Formula; Space group; System; Functional; Remark; Result; expt.
Ni2GeSi; P21/m; -; DFT (r2SCAN); -; volume 12.6 Å³/atom; -
Mo₅Ta₃; P4/mmm, No. 123; -; DFT (r2SCAN); -; magnetic moment 0.00 μB/atom; -
BeZnTe₂; P4̄m2, No. 115; -; Boltzmann equation in r2SCAN; -; "share of the lattice thermal conductivity that is tunnelling between modes at 300 K by the Boltzmann equation in r2SCAN 0.20 %; ratio of the best direction's lattice thermal conductivity to the worst's at 300 K by the Boltzmann equation in r2SCAN 1.21; lattice thermal conductivity in its worst direction at 300 K by the Boltzmann equation in r2SCAN 17.69 W/(m K); mean width of the phonons, as a share of their frequency, at 300 K by the Boltzmann equation in r2SCAN 0.53 %; mean lattice thermal conductivity in r2SCAN at 300 K 20.11 W/(m K)"; -
WNb₄Ta₄; I4/mmm, No. 139; -; r2SCAN, with independent particles; -; "film's extinction coefficient k at 365 nm 2.96; film's refractive index n at 365 nm 2.84"; -
AlPt₂O₆; P4₂/mnm, No. 136; -; DFT (r2SCAN); -; bulk modulus 253 GPa; -
BaCuSe₂O₆; C2/c, No. 15; -; r2SCAN+U; -; bulk modulus 43 GPa; -
Cu₂Pd₆Mg; P4₂/mnm, No. 136; -; DFT (r2SCAN); -; "density 10.21 g/cm³; energy above competing phases 25 meV/atom; cohesive energy 4.04 eV/atom; states at Fermi level 0.65 per eV per atom"; -
columbite-type magnesium metavanadate; Pbcn, No. 60; -; Boltzmann equation in r2SCAN; -; "share of the lattice thermal conductivity that is tunnelling between modes at 300 K by the Boltzmann equation in r2SCAN 17.00 %; ratio of the best direction's lattice thermal conductivity to the worst's at 300 K by the Boltzmann equation in r2SCAN 1.90; lattice thermal conductivity in its worst direction at 300 K by the Boltzmann equation in r2SCAN 3.70 W/(m K); mean width of the phonons, as a share of their frequency, at 300 K by the Boltzmann equation in r2SCAN 2.10 %; mean lattice thermal conductivity at 300 K by the Boltzmann equation in r2SCAN 5.05 W/(m K)"; -
anti-rutile dititanium nitride; -; -; r2SCAN+rVV10; -; "density 4.98 g/cm³; energy above competing phases -52 meV/atom; cohesive energy 6.38 eV/atom; states at Fermi level 0.45 per eV per atom"; density = 4.913 g/cm³ (X-ray density)
LiSiS₂; P2/m, No. 10; -; r2SCAN's bands fitted to HSE06's (with spin-orbit coupling); -; band gap of the bands used, in HSE06 with spin-orbit coupling 2.95 eV; -
SnZnCu₂Te₂Se₂; C2, No. 5; -; hybrid DFT (HSE06); -; calculated least direct gap 0.60 eV; -
Pt₂Te₃; R3̄m, No. 166; -; optB86b-vdW; -; formation energy -0.36 eV/atom; -
MnNdCsS₃; Cmcm, No. 63; -; hybrid DFT (HSE06); 4f levels left out; calculated band gap 2.99 eV; -
AgNO3; R3c; -; hybrid DFT (HSE06); -; calculated least direct gap 3.60 eV; -
corundum-type Ti2O3; R-3c; (11-23) surface; DFT (r2SCAN); -; work function 2.94 eV; Ti2O3 (R-3c): work function = 3.9 eV (single crystal, (10-12) face, UHV cleaved)
Bi3InTa4O16; P2; (100) surface; DFT (r2SCAN); -; surface energy 0.76 J/m2; -
In₂Ag₂SeS₃; C2, No. 5; -; rev-vdW-DF2; -; formation energy -0.42 eV/atom; -
InTa₃; P4/mmm, No. 123; -; optB86b-vdW; -; "density 14.67 g/cm³; energy above competing phases 42 meV/atom; states at Fermi level 0.53 per eV per atom"; -
Ru₇Ta; P6̄m2, No. 187; -; DFT (r2SCAN); -; "density 13.16 g/cm³; energy above competing phases 39 meV/atom; cohesive energy 6.60 eV/atom; states at Fermi level 1.02 per eV per atom"; -
Cs2SiS3; C2/m; -; DFT (r2SCAN); -; "shear modulus 7 GPa; Young's modulus 19 GPa"; -
CuInSnSe4; Imma; -; DFT (r2SCAN); -; volume 24.2 Å³/atom; -
CdCu₂SiS₄; Pmn2₁, No. 31; -; the study of doping limits (r2SCAN, against HSE06's band edges); -; "p-type doping limit above the valence-band top 0.13 eV; n-type doping limit below the conduction-band bottom 0.96 eV"; -
zinc-blende Ge₀.₅Si₀.₅; -; -; hybrid DFT (HSE06); -; "calculated least direct gap 2.55 eV; calculated band gap with spin-orbit coupling 1.03 eV"; Ge0.5Si0.5 (alloy, amorphous): optical gap = 1.43 eV (film, hydrogenated a-Si,Ge:H, about 50 at.% Ge, magnetron sputtered, Tauc plot)
pyrochlore cadmium pyrotantalate; -; -; DFT (r2SCAN); -; calculated band gap 2.65 eV; band gap = 3.35 eV
ZnRhBa₂; P6₃/mmc, No. 194; -; phonons alone in r2SCAN, at 300 K; -; "mean free path of electrons at 300 K in r2SCAN, with any correction for spin-orbit coupling 4.0 nm; phonon-limited resistivity at 300 K 53.93 μΩ cm"; -
MoSnO₂; C2/m, No. 12; -; r2SCANh; -; formation energy -1.35 eV/atom; -
orthorhombic MnNiGe; Pnma; -; DFT (r2SCAN); -; bulk modulus 119 GPa; -
NbMnLaCaO₆; P2₁, No. 4; -; DFT (r2SCAN); -; "frequency of the strongest infrared line 335 cm⁻¹; strength of the strongest infrared line 1434 km/mol per formula unit; strength per volume of all the infrared lines 89.41 km/mol per Å³; share of the strongest infrared line in the strength of all 13 %; highest vibration at Γ, without the longitudinal shift 720 cm⁻¹"; -
ThTe₂I₂; C2/m, No. 12; -; an independent-particle absorption spectrum (r2SCAN, shifted to HSE06's gap); -; "calculated height of the onset of absorption above the band gap 0.60 eV; birefringence at 589 nm 1.274; refractive index at 589 nm 2.96"; -
MgB₂C₂; Pnnm, No. 58; -; r2SCAN+rVV10; -; bulk modulus 148 GPa; -
Y₃S₄; C2/m, No. 12; -; r2SCAN+rVV10; -; magnetic moment 0.00 μB/atom; -
Si2Se; Pmmn; -; r2SCAN+rVV10; -; formation energy -0.09 eV/atom; -